First-principles data

* YCu3O3 (space group R-3c): r²SCAN ρ_calc 6.84 g cm⁻³, decomposition energy ΔE_d (compound minus competing phases) 566 meV atom⁻¹, cohesive energy 4.62 eV/atom, total density of states (TDOS) at E_F 0.08 per eV per atom
* IrMoO6 (space group R-3): r2SCAN+U ρ_calc 6.26 g cm⁻³, decomposition energy ΔE_d (compound minus competing phases) 104 meV atom⁻¹, total density of states (TDOS) at E_F 0.15 per eV per atom
* SrSnO (space group P21/m): r²SCAN ρ_calc 5.21 g cm⁻³, decomposition energy ΔE_d (compound minus competing phases) 110 meV atom⁻¹, cohesive energy 4.51 eV/atom, total density of states (TDOS) at E_F 0.02 per eV per atom
* LaYCrO6 (space group Pc): r²SCAN ρ_calc 4.97 g cm⁻³, decomposition energy ΔE_d (compound minus competing phases) 19 meV atom⁻¹, cohesive energy 6.18 eV/atom
* V6ZnSn (space group P4/mmm): r²SCAN ρ_calc 6.88 g cm⁻³, decomposition energy ΔE_d (compound minus competing phases) 7 meV atom⁻¹, cohesive energy 4.19 eV/atom
* CaAl2HfO6 (space group I41/a): r²SCAN ρ_calc 5.52 g cm⁻³, decomposition energy ΔE_d (compound minus competing phases) 49 meV atom⁻¹, cohesive energy 6.71 eV/atom
* GeAs2S (space group R3m): rev-vdW-DF2 ρ_calc 4.81 g cm⁻³, decomposition energy ΔE_d (compound minus competing phases) 27 meV atom⁻¹, total density of states (TDOS) at E_F 0.08 per eV per atom
* LaWO5 (space group P21/c): r2SCAN+rVV10 ρ_calc 7.62 g cm⁻³, decomposition energy ΔE_d (compound minus competing phases) 102 meV atom⁻¹, cohesive energy 6.60 eV/atom
* MgPtSn2 (space group R3m): r²SCAN ρ_calc 7.80 g cm⁻³, decomposition energy ΔE_d (compound minus competing phases) 80 meV atom⁻¹, cohesive energy 3.95 eV/atom, total density of states (TDOS) at E_F 0.35 per eV per atom
* HfGe2N4 (space group P-3m1): r²SCAN ρ_calc 7.43 g cm⁻³, cohesive energy 5.42 eV/atom
* 4H-germanium (space group P63/mmc): r²SCAN ρ_calc 5.29 g cm⁻³, decomposition energy ΔE_d (compound minus competing phases) 8 meV atom⁻¹, cohesive energy 3.87 eV/atom [observed: Ge (Fd-3m): cohesive energy 377 kJ/mol; Ge (diamond cubic, Fd-3m): density 5.35 g/cm³ (given as specific gravity)]
* V5B2As (space group I4/mcm): PBEsol ρ_calc 6.61 g cm⁻³, decomposition energy ΔE_d (compound minus competing phases) -44 meV atom⁻¹, total density of states (TDOS) at E_F 0.35 per eV per atom
* CaZn3Fe8O16 (space group I-42d): r2SCAN+U ρ_calc 5.01 g cm⁻³, decomposition energy ΔE_d (compound minus competing phases) 22 meV atom⁻¹
* BaGa2GeTe5 (space group Pm): r²SCAN ρ_calc 4.86 g cm⁻³, cohesive energy 3.14 eV/atom
* WReN2 (space group P-3m1): r²SCAN ρ_calc 15.99 g cm⁻³, cohesive energy 6.39 eV/atom, total density of states (TDOS) at E_F 0.307 per eV per atom
* ordered CdSn0.5Si0.5As2 (space group I-4): r2SCAN+rVV10 ρ_calc 5.41 g cm⁻³, decomposition energy ΔE_d (compound minus competing phases) 2 meV atom⁻¹, cohesive energy 3.08 eV/atom